crystal	symmetry	case	functional	result
Zr2Ni4ZnAl	P-3m1	-	DFT (r2SCAN)	enthalpy of formation -0.53 eV/atom
Sr$_{3}$Zn$_{7}$Al$_{2}$	R$\bar{3}$m	-	DFT (r2SCAN)	number of 3d electrons per zinc atom in filled states 10; occupied Zn 3d band center relative to the Fermi level -7.37 eV; number of 3p electrons per aluminum atom in filled states 3.1; occupied Al 3p band center relative to the Fermi level -3.09 eV
Mn3S4	P-1	-	r2SCAN + spin-orbit coupling	magnetic anisotropy constant K 0.69 MJ/m³; E$_{MCA}$ 0.18 meV per magnetic atom
Ti$_{2}$Ir$_{2}$In	P4/mbm	-	DFT (r2SCAN)	mean net atomic charge of Ti from Bader analysis 1.52 e; mean net atomic charge of Ir from Bader analysis -1.61 e; mean net atomic charge of In from Bader analysis 0.18 e
LiTlMnCl$_{6}$	P312	-	r2SCAN+U+rVV10	avg. spin mag. moment per Mn (own + induced) 5 μB
RbTlPuF$_{6}$	P$\bar{3}$1c	-	r2SCAN+U	fully spin-polarised energy range at the top of the valence band 0.76 eV; E$_{CBM}$(opposite spin) − E$_{CBM}$ 1.01 eV
BaSnSeS	P6$_{3}$mc	-	r2SCAN+rVV10	effective mass of electrons 1.60 m₀
CaZnTi2O6	C2/c	-	hybrid DFT (HSE06)	calculated VBM–CBM gap 5.15 eV
VCoRuSn	F-43m	-	DFT (r2SCAN)	V local moment 0.56 μB; Co local moment 1.57 μB
La2Ru3Al	P63/mmc	99Ru Mössbauer spectrum	DFT (r2SCAN)	Ru isomer shift relative to Ru metal -0.05 mm/s; Ru quadrupole coupling constant -0.52 mm/s; electric field gradient V$_{zz}$ at Ru -6.65 ×10²¹ V/m²; asymmetry parameter η of the Ru EFG tensor 0.62
Rb2Ni(SO4)2·6H2O	P21/c	-	r2SCAN+U	bulk modulus B 28 GPa
KPuCl6	C2/m	-	r2SCAN+rVV10	m$_{h}$* (11° from a) 3.0 m₀; hole eff. mass (b direction) 3.1 m₀; effective hole mass along a direction tilted 11° from the normal to the a–b plane 4.3 m₀
Li$_{2}$Sc$_{2}$ZrSe$_{6}$	C2/m	-	DFT (r2SCAN)	number of 3d electrons per scandium atom in filled states 1.6; number of 4d electrons per zirconium atom in filled states 2.6; number of 4p electrons per selenium atom in filled states 4.8; centre of gravity of the occupied Se 4p states with respect to the top of the valence band -2.28 eV
Ag$_{5}$TeSe$_{2}$	I4/mmm	-	r2SCAN+rVV10	4d-projected local density of states at the Fermi level per eV per silver atom 0.18; 5s-projected local density of states at the Fermi level per eV per tellurium atom 0.008; 5p-projected local density of states at the Fermi level per eV per tellurium atom 1.27; 4p-projected local density of states at the Fermi level per eV per selenium atom 0.83
Sc$_{2}$AgAu	Fm$\bar{3}$m	-	DFT (r2SCAN)	CIE L* 62; CIELAB a* 15; b* value -3; CIELAB chroma C* 15
Cr3TeBr7	P3m1	-	hybrid DFT (HSE06)	max abs(m) in Cr atomic spheres 3.08 μB; max abs(m) in Te atomic spheres 0.34 μB
LaZnSi$_{2}$	I4$_{1}$/amd	-	DFT (r2SCAN)	number of 5d electrons per lanthanum atom in filled states 2.5; occupied La 5d band center relative to the Fermi level -2.83 eV; number of 4f electrons per lanthanum atom in filled states 0.2; occupied La 4f band center relative to the Fermi level -1.66 eV; number of 3d electrons per zinc atom in filled states 9.9; occupied Zn 3d band center relative to the Fermi level -7.94 eV
TiRhPt$_{4}$	C2/m	-	DFT (r2SCAN)	enthalpy of formation -0.60 eV/atom
LaRuRhB$_{2}$	F222	-	DFT (r2SCAN)	mean net atomic charge of La from Bader analysis 1.62 e; mean net atomic charge of Ru from Bader analysis -0.49 e; mean net atomic charge of Rh from Bader analysis -0.60 e; mean net atomic charge of B from Bader analysis -0.27 e
HfFeZn$_{11}$	C2/m	-	DFT (r2SCAN)	density of electronic states at ε$_{F}$ 0.29 per eV per atom
In$_{3}$Se$_{2}$	Fdd2	-	r2SCAN+rVV10	single-crystal elastic constant C44 13.3 GPa; single-crystal elastic constant C55 4.7 GPa; single-crystal elastic constant C66 25.7 GPa
LaO	I-43m	-	r2SCAN+rVV10	G 24.4 GPa; Young's modulus E 66.3 GPa; ν 0.36; ρ$_{calc}$ 4.98 g/cc; K 77.5 GPa; A^U 1.3
SrMg11Pd	C2/m	-	DFT (r2SCAN)	electric field gradient V$_{zz}$ at Sr 1.17 ×10²¹ V/m²; asymmetry parameter η of the Sr EFG tensor 0.56; size of the Sr NMR quadrupolar coupling C$_{Q}$ 8.65 MHz; Sr NQR frequency ν$_{NQR}$ (highest line) 1.40 MHz; electric field gradient V$_{zz}$ at Pd -1.62 ×10²¹ V/m²; asymmetry parameter η of the Pd EFG tensor 0.77
Ti$_{4}$ZnGe$_{7}$	I$\bar{4}$m2	-	DFT (r2SCAN)	reflectivity (450 nm) 53 %; reflectivity (550 nm) 55 %; reflectivity (633 nm) 53 %; reflectivity (650 nm) 53 %